First-principles data

Crystal, Symmetry, Case, Functional, Theoretical E_gap [eV]
MnF₂Cl₂, #13, at 4.5 GPa, GW (G0W0@HSE06), 3.10
Ga5AlP4Sb2, Pmm2, -, HSE06, 1.04
Sr2H4SeS3, Cm, -2% uniaxial strain along [001], HSE06+D3(BJ), 4.12
BaSr₂Tl₃S₃Cl₃, #8, -, HSE06, 3.47